Computed values

hexagonal CaPd7 (space group P63/mmc); DFT-r2SCAN; formation energy from the elements: -0.3 eV/atom
MgAl2GeP4 (space group Pmn21), (010) surface; DFT-r2SCAN; surface formation energy: 0.8 J/m2